Q: What does r2SCAN give for HfSiS (P4/nmm)?
A: The elongation of the equilibrium crystal shape is 1, the degree of flatness of the equilibrium particle shape is 3.53, the percentage of total facet area from the dominant form in the equilibrium morphology is 62 %, the mean surface energy of the equilibrium morphology is 0.78 J m⁻², the formation energy at a particle size of 5 nm is -1.137 eV per atom and the sphericity of the Wulff shape is 0.72.

Q: What does r2SCAN+rVV10 give for Cs3RbLi3Te3 (P4/nmm)?
A: The elongation of the equilibrium crystal shape is 1, the degree of flatness of the equilibrium particle shape is 2.97, the percentage of total facet area from the dominant form in the equilibrium morphology is 61 %, the mean surface energy of the equilibrium morphology is 0.17 J m⁻² and the formation energy at a particle size of 5 nm is -1.057 eV per atom.

Q: What does r2SCAN give for Zr3Hf2N4 (P-3m1)?
A: The elongation of the equilibrium crystal shape is 1.03, the degree of flatness of the equilibrium particle shape is 1, the percentage of total facet area from the dominant form in the equilibrium morphology is 91 %, the mean surface energy of the equilibrium morphology is 1.67 J m⁻², the formation energy at a particle size of 5 nm is -1.534 eV per atom and the sphericity of the Wulff shape is 0.83.

Q: What does r2SCAN+rVV10 give for Sc21KTe32 (P2/m)?
A: The elongation of the equilibrium crystal shape is 1.25, the degree of flatness of the equilibrium particle shape is 1.05, the percentage of total facet area from the dominant form in the equilibrium morphology is 34 %, the mean surface energy of the equilibrium morphology is 0.50 J m⁻², the formation energy at a particle size of 5 nm is -1.268 eV per atom and the sphericity of the Wulff shape is 0.90.

Q: What does r2SCAN give for IrLa3O7 (Cmcm)?
A: The elongation of the equilibrium crystal shape is 1.05, the degree of flatness of the equilibrium particle shape is 1.06, the percentage of total facet area from the dominant form in the equilibrium morphology is 36 %, the mean surface energy of the equilibrium morphology is 1.03 J m⁻², the formation energy at a particle size of 5 nm is -2.738 eV per atom and the sphericity of the Wulff shape is 0.92.

Q: What does r2SCAN give for In2CdGeN4 (I-42m)?
A: The elongation of the equilibrium crystal shape is 1, the degree of flatness of the equilibrium particle shape is 1.13, the percentage of total facet area from the dominant form in the equilibrium morphology is 35 %, the mean surface energy of the equilibrium morphology is 1.61 J m⁻², the formation energy at a particle size of 5 nm is 0.096 eV per atom and the sphericity of the Wulff shape is 0.93.

Task: estimate the r2SCAN+rVV10 result for Ba7Bi3O2 (I4/mmm).
Answer: elongation of the equilibrium crystal shape 1, degree of flatness of the equilibrium particle shape 1.1, percentage of total facet area from the dominant form in the equilibrium morphology 22 %, mean surface energy of the equilibrium morphology 0.53 J m⁻², formation energy at a particle size of 5 nm -1.585 eV per atom and sphericity of the Wulff shape 0.94

Q: What does r2SCAN give for Y10HfN12 (I4mm)?
A: The elongation of the equilibrium crystal shape is 1, the degree of flatness of the equilibrium particle shape is 1.02, the percentage of total facet area from the dominant form in the equilibrium morphology is 66 %, the mean surface energy of the equilibrium morphology is 1.04 J m⁻², the formation energy at a particle size of 5 nm is -1.691 eV per atom and the sphericity of the Wulff shape is 0.81.